First-principles data

1. monoclinic hafnia, Ti_Hf–O_i pair: HSE06 metastable transition level above valence band (0/-1) 2.69 eV, metastable transition level below conduction band (0/-1) 3.00 eV, metastable transition level above valence band (-1/-2) 2.05 eV, metastable transition level below conduction band (-1/-2) 3.64 eV
2. beta-gallium(III) oxide, F_O–S_O pair: r²SCAN (remark: the host may rearrange around F_O–S_O(+5); F_O–S_O(+5) may not be converged) metastable transition level above valence band (+5/+4) 0.42 eV
3. alpha-aluminum oxide, Zn_Al–Cu_i pair: HSE06 (remark: the host may rearrange around Zn_Al–Cu_i(-2); Zn_Al–Cu_i can rearrange into a lower defect) metastable transition level above valence band (-1/-2) 7.41 eV, metastable transition level below conduction band (-1/-2) 0.70 eV
4. monoclinic HZO [Pc], Sr_Hf center, alloy with ordered site occupancy: r²SCAN metastable transition level above valence band (0/-1) 0.36 eV, metastable transition level above valence band (-1/-2) 0.37 eV
5. α-quartz silica [P3221], As_Si–O_i pair: HSE06 metastable transition level above valence band (-1/-2) 7.14 eV, metastable transition level below conduction band (-1/-2) 0.65 eV
6. monoclinic zirconium dioxide [P21/c], C_O–Ti_Zr pair: r²SCAN metastable transition level above valence band (+5/+4) 0.77 eV, metastable transition level above valence band (+4/+3) 1.80 eV, metastable transition level above valence band (+3/+2) 1.68 eV, metastable transition level above valence band (+2/+1) 2.43 eV, metastable transition level above valence band (+1/0) 2.56 eV, metastable transition level above valence band (0/-1) 2.45 eV
7. wurtzite gallium nitride, C_N–F_i pair: r²SCAN (remark: C_N–F_i can rearrange into a lower defect) metastable transition level above valence band (0/-1) 1.71 eV, metastable transition level above valence band (-1/-2) 0.93 eV
8. 4H-silicon carbide, N_C–P_Si pair: r²SCAN metastable transition level above valence band (+2/+1) 1.56 eV, metastable transition level above valence band (+1/0) 1.64 eV
9. wurtzite aluminum nitride [P63mc], Ge_Al center: PBE0 metastable transition level above valence band (+1/0) 5.63 eV, metastable transition level above valence band (0/-1) 4.67 eV